Computed values

| crystal | space group | case | theory | result | observed |
|---|---|---|---|---|---|
| rock salt lead telluride | - | (001)-plane biaxial strain: +1.5%, cell clamped out of plane | GGA-PBE | computed smallest direct gap 0.847 eV | unstrained PbTe (rocksalt, Fm-3m): smallest direct gap = 0.32 eV (300 K, direct) |
| germanium carbide (GeC) | R-3m, #166 | - | optB86b-vdW | computed VBM–CBM gap 0.5 eV | - |